{"compound": "bare RuAl(110)", "system": "surface Ru atom (bonded to H, 6 Al and 4 Ru; level with the adsorbate-free surface's top heavy atom; one of 3 alike) beside reacted SiH3(NEt2) (split into C4H11NSi (on Al and Ru) and 2 × H (on Ru)), coverage 1.00 per nm²", "method": "r2SCAN ΔSCF on r2SCAN+rVV10 geometries", "remark": "its lab check passed, but had no case like this; its calibration, in a metal, may not carry over; other products may be lower", "BE(Ru 3d5/2) relative to the Fermi edge with single-line experimental calibration [eV]": 278.65}
{"compound": "bare Ru(0001)", "system": "surface Ru atom (bonded to 9 Ru, and to Ru of the adsorbate; level with the adsorbate-free surface's top heavy atom) beside intact adsorbed RuCp2, coverage 0.99 per nm²", "method": "PBEsol ΔSCF on r2SCAN+rVV10 geometries", "remark": "its lab check passed, but had no case like this; partly dissociated, with a bond stretched by over 18%; at best metastable, as a reacted form is lower", "BE(Ru 3d5/2) relative to the Fermi edge with single-line experimental calibration [eV]": 279.68, "binding energy offset of the ruthenium 3d5/2 photoemission peak from the substrate's own peak [eV]": -0.31}